Computed values

DFT-PBEsol run on tetragonal KP3 (I4/mcm, no. 140), on the lattice of RbP3 finished: wavenumber of the lowest-lying optical phonon at the Brillouin zone centre (negative if imaginary) = 28.38 cm^-1
N12 run on cubic TiTa2Ru (F-43m, no. 216), at 9 GPa finished: wavenumber of the lowest-lying optical phonon at the Brillouin zone centre (negative if imaginary) = 178.7 cm^-1
PET-OMat-S (machine-learned potential) run on tetragonal LaPdSi (I4_1md, no. 109), +2.25% uniaxial strain along [110] finished: wavenumber of the lowest-lying optical phonon at the Brillouin zone centre (negative if imaginary) = 69.62 cm^-1
PET-OMAD-S+D3(BJ) (machine-learned potential) run on tetragonal cadmium gallium selenide (CdGa2Se4) (P-42m, no. 111) finished: wavenumber of the lowest-lying optical phonon at the Brillouin zone centre (negative if imaginary) = 57.10 cm^-1